{"compound": "In2GeS4", "space_group": "Pnma", "method": "HSE06 + SOC", "undoped carriers of each sign (900 K) [per cm³]": 1.5e+16}